Simulation summary

HSE06+D3 run on C10H10Br6IN2P in C2/m, at 2 GPa finished: calculated band gap = 1.47 eV
BEEF-vdW run on Pt3HgIn2 in No. 123 (remark: doubtful: it relaxed to a cell whose proportions differ from the given one's by over 8%) finished: N(E) within ~0.2 eV of E_F = 0.451 states/eV per atom
LDA run on YAgSe2 in No. 12 (remark: doubtful: it includes the strain energy of another functional's geometry) finished: heat of formation = -1.18 eV/atom
r²SCAN run on AgGaTe2 in No. 38, -2.4% [010] uniaxial strain finished: unit cell dimension a = 8.971 angstrom, unit-cell parameter b = 8.621 angstrom, unit-cell parameter c = 12.80 angstrom, crystal density = 5.807 g/cm3, ⟨d_NN⟩ = 2.658 angstrom, d_min(Ga–first shell) = 2.605 angstrom [measured: unstrained AgGaTe2 (chalcopyrite, I-42d): density 6.05 g/cm³ (X-ray)]
GW (G0W0@r2SCAN) run on Cs2InBiI6 in No. 225, -1.5% biaxial strain parallel to (111) finished: calculated band gap = 1.05 eV
optB88-vdW run on AuGeSb in No. 216 finished: softest optical mode frequency at q = 0 (negative if unstable) = 89.90 1/cm
GGA-PBEsol run on MgTaCu4 in No. 216, +1.5% biaxial strain parallel to (001) finished: mean atomic volume = 13.7 Å³/atom
PET-OMAD-S (machine-learned potential) run on MgLa2Li3Al4 in No. 115 finished: elastic stiffness coefficient c11 = 49.20 GPa, elastic stiffness coefficient c12 = 51.65 GPa, elastic stiffness coefficient c13 = 28.62 GPa, elastic stiffness coefficient c33 = 70.32 GPa, elastic stiffness coefficient c44 = 31.22 GPa